PET-OMat-S (machine-learned potential) predicts that SnSi$_{6}$C$_{3}$Ge$_{4}$ in Cm, #8 has a bulk modulus of 60 GPa.
PBEsol gives Cs$_{5}$CoSO$_{2}$ in P4/mmm, #123 a largest spin moment on one atom of 1.728 μB, a shear modulus (Hill average) of 8.03 GPa, a Young's modulus (Hill average) of 21.49 GPa, an elastic constant C11 of 38.12 GPa, an elastic constant C12 of 8.68 GPa and an elastic constant C13 of 15.15 GPa.